Calculated properties

We ran r²SCAN+rVV10 on oxygen vacancy (V_O) close to the interface between amorphous La$_2$O$_3$ and amorphous HfO$_2$ (0.5 Å into the amorphous La2O3 from interface 1, total charge 0, reaction: the O vacancy + H2 → 2 H on its cations) (remark: one path at one site in one model; the start was held apart, and is no minimum; the H2 is bound to the site; not checked against measurements) and found that its E$_{FS}$ − E$_{IS}$ is -2.37 eV.
We ran HSE06 on r²SCAN geometries on AlP (F-43m) at a substitutional S doping level of 7.6×10²⁰ cm⁻³ (P-site dopant fraction x = 3.12%) (periodic array of neutral dopants, at the undoped r2SCAN lattice, no spin-orbit coupling) (remark: this method missed its lab check) and found that its rigid-band conductivity effective mass of the pure host at the same free-electron density is 0.408 mₑ and its unscreened plasmon energy of the undoped host at matched electron density in the rigid-band approximation (RBA) is 1.60 eV.
When a Zn atom (neighbours O at 1.87, 1.87 and 1.99 Å; nearest metal Zn at 2.86 Å; 2.24 Å from the defect) at an O vacancy (charge +2; the missing O was bonded to 1 In, 2 Ga and 1 Zn; nearest metals In at 1.9 Å, Ga at 2.2 Å, Zn at 2.2 Å, Ga at 2.3 Å and Zn at 2.9 Å) in amorphous oxide with a metal composition of In:Ga:Zn = 2:1:1 is calculated with LAK ΔSCF on r²SCAN geometries (remark: not checked against measurements; a learned potential made the glass; without the cell's charged background, about 0.2 eV higher per unit of positive charge), the Zn 2p XPS binding energy shift vs. the mean over Zn atoms in the defect-free film is 1.01 eV.
When GaAlAs2 (P-4m2) with Si on 12.5% of the Al sites (1.4×10²¹ cm⁻³) (ordered alloy, periodic array of neutral dopants, at the undoped r2SCAN lattice, no spin-orbit coupling) is calculated with DFT (r2SCAN) (remark: the same calculation in HSE06 missed its lab check; the sampled k-points may miss some valleys), the shift of the absorption edge to higher energy in the dopant-free host with the same number of extra electrons in jellium is 0.495 eV, the m*$_e$,opt of the undoped host at matched carrier density with jellium compensation is 0.365 mₑ and the bare plasma energy of the jellium-doped host at the same electron density is 2.27 eV.
When the C–Si complex ($\mathrm{C_{O}}$–$\mathrm{Si_{Hf}}$) in o-hafnium(IV) oxide [Pca2$_1$] (charge -1, spin 1/2, on the O site with 4 Hf at a mean 2.18 Å, about C1 symmetry, nucleus: C with 1 Si at 1.86 Å and 3 Hf at 2.32 to 2.42 Å, part of the defect and with the most spin) is calculated with r²SCAN on HSE06 geometries (remark: this charge is never the stable one; the electron may be partly the host's own), the spin density integrated over the atom's Voronoi cell is 0.704 electrons.
When F_O in a-InGaZnO$_4$ (at an O site originally bonded to Ga at 1.93 Å, Zn at 1.95 Å, Ga at 1.97 Å) is calculated with hybrid DFT (HSE06) (remark: a learned potential made the glass; not checked against measurements; one site in one model), the Fermi level, counted upwards from the conduction band minimum, at which the ion takes two electrons and parts into a neutral O vacancy and a distant ion (charge +1) is 0.85 eV.
When stepped Ir(211) with one Ir atom at a depth of 2.2 Å replaced by Sc is calculated with r²SCAN+rVV10 on rescaled rev-vdW-DF2 geometries (remark: the same calculation in rev-vdW-DF2 missed its lab check on pure metals), the formation energy of substitutional Sc on the Ir site (referenced to the elemental solids) is -2.73 eV and the ΔE$_{seg}$ (this site minus the equivalent site at 4.6 Å depth) is -0.64 eV.
We ran r²SCAN-D4//ωB97X-D3(BJ) on the reactant adduct in the vapor-phase ligand-exchange step ScHBr$_2$ + AlH$_3$ → ScH$_2$Br + AlH$_2$Br (singlet) (remark: not checked against measurements) and found that its ΔH(298 K) relative to separated reactants is -194.4 kJ mol⁻¹.
We ran r²SCAN+rVV10 on polar orthorhombic (Pca21) ZrO2 with La on 6.25% of the cation sites and F on 3.12% of the anion sites (stress-free, one quasi-random Zr30La2O62F2 cell, lowest unconstrained path found for polarization reversal in 32 formula units) and found that its volume per cation site at the transition state is 34.82 Å3 and its calculated energy gap (at the transition state) is 4.52 eV.
We ran optB88-vdW//rev-vdW-DF2 on hydrogen loss from adsorbed CH$_3$CH(CH$_3$)OH (CH$_3$CH(CH$_3$)OH* → CH$_3$C(CH$_3$)OH* + H*) on the Ru(0001) slab carrying 1.9 preadsorbed C5H4Me groups per nm² (1.59 nm² cell) (remark: the same calculation in rev-vdW-DF2 missed its lab check on clean surfaces' barriers; any barrier to entering the layer is left out) and found that its E$_{TS}$ − E(gas-phase reactant) is 0.12 eV.
We ran RPBE on the Mo_Al substitution at the CSL Σ9 (221)[1$\bar{1}$0] symmetric tilt boundary in NiAl (CsCl structure) (one solute atom per 0.74 nm²) (remark: not checked against measurements) and found that its impurity segregation energy at the most favourable site with respect to a substitutional lattice site in bulk NiAl (negative = exothermic) is -0.77 eV.
We ran DFT (r2SCAN) on the C–Zn complex ($\mathrm{C_{Al}}$–$\mathrm{Zn_{Al}}$) in corundum (aluminum(III) oxide) (charge +1, C1 symmetry, local vibrational mode: the highest of 3, mainly a stretch of O-C) and found that its fractional contribution of the defect's carbon atom to the kinetic energy of the mode is 0.74, its modal KE fraction (O neighbour, 1.28 Å from defect C) is 0.19, its mode kinetic energy fraction on O at 1.30 Å from the defect C atom (higher value of 2 such neighbors) is 0.03, its fractional contribution to the mode's kinetic energy from the smaller contributor of 2 oxygen atoms 1.30 Å from the defect's carbon is 0.02 and its tilt of the defect C atom's oscillation direction away from the c-axis is 88 °.
We ran G0W0@ωB97X-D3(BJ)//ωB97X-D3(BJ) on gaseous tBuCOOH (name: pivalic acid) (remark: not checked against measurements) and found that its binding energy of occupied level 12, counted from the highest, with levels of like energy grouped is 21.6 eV, its binding energy of occupied level 13, counted from the highest, with levels of like energy grouped is 22.7 eV, its binding energy of occupied level 14, counted from the highest, with levels of like energy grouped is 26.1 eV, its binding energy of occupied level 15, counted from the highest, with levels of like energy grouped is 31.5 eV and its binding energy of occupied level 16, counted from the highest, with levels of like energy grouped is 34.1 eV.
We ran ωB97M-V/SMD//B3LYP-D4 with 12 explicit outer waters on [Al(C$_{10}$H$_{13}$N$_2$O$_8$)(H$_2$O)] dissolved in water (octahedral, singlet, ligand bound by 2 amine N and 3 carboxyl O, protonated at carboxyl O; ligand, in any protonation state: ethylenediaminetetraacetate) and found that its net IAO charge on the outer-sphere waters is -0.08 e.
We ran ωB97M-V//ωB97X-D3(BJ) on GaCl$_2$⁻ formation through loss of neutral NiPr$_2$ in DEA to gaseous GaCl$_2$(NiPr$_2$) (remark: not checked against measurements) and found that its thermochemical reaction threshold ΔE(0 K) is 0.03 eV.
When Cr on Ti's site in rutile TiO2 [P42/mnm] (charge +1, spin 1/2, about C1 symmetry, nucleus: O with 1 Cr at 1.90 Å and 2 Ti at 1.92 to 2.07 Å, 1.9 Å from the atom with the most spin) is calculated with r²SCAN on HSE06 geometries (remark: in a test radical the isotropic part was over 25% off the all-electron value), the a$_{iso}$(¹⁷O) is 1.12 MHz and the ¹⁷O anisotropic HFCC A$_{aniso}$ (A∥ = A$_{iso}$ + 2A_aniso) is -5.55 MHz.
When the gas-phase oxygen transfer NbHCp2 + N2O → NbH(O)Cp2 + N2 is calculated with ωB97M-V//ωB97X-D3(BJ), the singlet-path transmission coefficient κ (Eckart tunneling, highest TS, 100 °C) is 1, the singlet-path transmission coefficient κ (Eckart tunneling, highest TS, 200 °C) is 1, the singlet-path transmission coefficient κ (Eckart tunneling, highest TS, 300 °C) is 1 and the singlet-path transmission coefficient κ (Eckart tunneling, highest TS, 400 °C) is 1.
When diffusion of O-site F via O vacancies in zircon-type ZrSiO$_4$ (path: the lowest for long-range travel, charge +1) is calculated with hybrid DFT (HSE06) (remark: a rival form or path lies close; not checked against measurements), the lowest principal value of the elastic dipole difference, saddle point minus orientation-averaged ground state (positive = expansive) is -4.9 eV, the intermediate principal component of the activation elastic dipole, saddle point minus orientation-averaged ground state (positive if it expands the crystal) is 1.2 eV and the ΔP$_{max}$, largest principal elastic dipole of the transition state after subtracting the orientation-averaged ground-state dipole (positive for dilatation of the crystal) is 10.7 eV.
We ran hybrid DFT (HSE06) on Fe on Ga's site next to Hf on Ga's site in β-Ga2O3 [C2/m] (in its lowest form at each charge) (remark: not checked against measurements) and found that its relaxation volume in charge state 0 is 12.5 Å3.
When Mn at an interstitial site in alpha-trisilicon tetranitride is calculated with DD-RSH-CAM (remark: a lower state may be missing; less sure for a partly filled d or f shell; this method missed its lab check), the charge-state transition level (2-/-) referenced to the VBM is 5.96 eV and the charge-state transition level (2-/-) under the CBM is 1.30 eV.
When the etch step (*Ge)3GeBr + H(g) → (*Ge)2GeHBr + *Ge• (H• breaking the Ge-Ge back bond) on (111)-oriented germanium in which every top surface atom carries one Br atom (1.25 nm² cell) is calculated with r²SCAN+rVV10 (remark: this method missed its lab check on barriers; a lower path may exist; for an etchant aimed at that atom, though a free one may go elsewhere; semilocal DFT tends to lower or remove radicals' barriers; the saddle may be that of another motion), the E$_{act}$ (adsorbed reactants → TS) is 0.24 eV, the ΔE$_{TS}$ vs. isolated reactants is 0.16 eV, the reverse barrier height is 0.80 eV and the overall E$_a$ (max. rise from any state to a later state) is 0.24 eV.
When vacancy-mediated migration of Rh in hafnium(IV) carbide (HfC) [Fm$\bar{3}$m] (on Hf's site, paired with a vacancy of Hf) is calculated with optB86b-vdW on r²SCAN geometries (remark: not checked against measurements; a lower path may be missing; activation energies built on it missed their lab check), the activation energy for migration in three dimensions is 4.47 eV and the highest saddle-point energy for solute jumps, relative to the most stable solute–vacancy pair is 3.24 eV.
We ran PBEsol on r²SCAN geometries on Hf on Ti's site in TiB2 [P6/mmm] (remark: not checked against measurements; may not be converged with the cell's size) and found that its heat of solution of hafnium (references: bulk Hf and bulk Ti) is 0.50 eV.
When Ag at an interstitial site in tetragonal magnesium difluoride is calculated with DD-RSH-CAM (remark: a lower state may be missing; a further charge may be stable; the guest may have taken a host atom's site; this method missed its lab check), the lowest stable charge state is -1 e.
We ran a mean-field microkinetic model on r²SCAN+rVV10//rev-vdW-DF2 (worse than guessing on published processes) on thermal ALD of Cu on Cu(111) from Cu(hfac)2, then O3, then H2 (doses: 10 Pa for 2 s then 100 Pa for 10 s then 100 Pa for 10 s, with 5 s purges, hfac: hexafluoroacetylacetonate) (remark: this model missed its lab check; the precursor already loosens a ligand as it lands; the model has no sink for the precursor's carbon, so any that stays limits growth; saturation is unsure, as dense layers rebuild the surface; the window has gaps) and found that its minimum temperature of the ALD window, scanned from 50 to 400 °C is 175 °C.
We ran r²SCAN+rVV10 on a 2-atom Mg cluster on Mo(110) (lowest flat-lying form) and found that its minimum intra-cluster Mg-Mg bond length is 3.26 angstrom, its min. distance to a surface molybdenum atom is 2.76 angstrom, its q$_B$(cluster) is 2.16 e, its cluster-projected net spin moment, Hirshfeld scheme is 0.0 μ_B and its E$_{adh}$, frozen free-cluster reference (positive = bound) is 4.59 eV.
We ran r²SCAN+rVV10 on the band of the torsion of OH bonded to Hf (one mode per cell) at the reacting site before the step Hf-O-H* + GaMe3 → Hf-O-GaMe2* + CH4 (earlier: HfCl4 binds at O-H and loses Cl as HCl, then H2O replaces the grafted group's Cl with OH, releasing HCl (three times)) on OH-terminated α-cristobalite SiO$_2$(101) with 4.9 single Si-OH groups per nm² (1.6 nm² cell) (remark: not checked against measurements; less sure, as it couples to atoms that were held) and found that its IR intensity per cell with the field normal to the surface is 24 km/mol.
When the reaction Si-OH + H2S → Si-SH + H2O of one molecule with one Si-OH bond in a-SiO$_2$ with OH:Si = 1:6 (Si$_{36}$O$_{75}$H$_6$ cell) (at one 1.61 Å bond picked as typical, with the attacked Si bonded to 4 O, and the leaving O to 1 H and 1 Si at an angle of 120° to the bond) is calculated with r²SCAN+rVV10 (remark: this method missed its lab check on reaction energies; the glass is a bond-switching model), the reaction energy E$_{rxn}$ (w.r.t. the isolated molecule and bare glass, by-product outgassed, negative if downhill) is 0.68 eV.
When the band of the antisymmetric Ru-C stretch of C bonded to O and Ru (mixed with the skeletal bend at C bonded to three C and Ru; 2 modes per cell) at the reacting site after the step Ru(dmbd)(CO)3 → Ru(dmbd)(CO)2* + CO* (dmbd = 2,3-dimethylbutadiene) on clean Al(111) (1.1 nm² cell) is calculated with rev-vdW-DF2 (remark: the product may have lower forms), the mean length of the bonds involved in the stretch is 1.899 angstrom.
We ran transition-state theory on RPBE//r²SCAN+rVV10 on the ligand transfer F* + SOCl2 → Cl* + SOFCl, which hands Cl to the added Al atom (originally bonded to 5 F) on AlF$_3$/α-AlF$_3$(01$\bar{1}$2) with one AlF$_3$ unit added (1.92 nm² cell) (remark: r2SCAN+rVV10 missed its lab check on barriers; a lower path may exist; the barrier may be largely the molecule's release from another site) and found that its log10 of the rate per vacant site in s⁻¹ for barrier crossing from the gas phase, 1 Torr and 250 °C is -20.4, its log10 of the rate per vacant site in s⁻¹ for barrier crossing from the gas phase, 1 Torr and 350 °C is -16.9, its log10 k (k in s⁻¹) at 150 °C, starting from the adsorbed state is -15.8, its log10 k (k in s⁻¹) at 250 °C, starting from the adsorbed state is -10.2 and its log10 k (k in s⁻¹) at 350 °C, starting from the adsorbed state is -6.4.
When R3m-phase InGaZnO$_4$ doped on the Zn site at V/(V + Zn) = 11.1 at.% (1.4×10²¹ V atoms/cm³) (crystal with Ga and Zn in separate layers, periodic array of neutral dopants, at the undoped r2SCAN lattice, no spin-orbit coupling) is calculated with DFT (r2SCAN) (remark: the same calculation in HSE06 missed its lab check), the c-axis optical effective mass of the undoped host at the same electron density in the rigid-band approximation is 0.519 mₑ and the in-plane (⊥ c) electron optical mass for the rigid-band host at equal carrier concentration is 0.444 mₑ.
We ran B2GP-PLYP-D3(BJ)//ωB97X-D3(BJ) on the gas-phase dissociative electron attachment e⁻ + BMe2(hfac) → BMe(hfac)⁻ + CH3 (hfac: hexafluoroacetylacetonato) (remark: not checked against measurements) and found that its thermochemical reaction threshold ΔE(0 K) is -0.14 eV.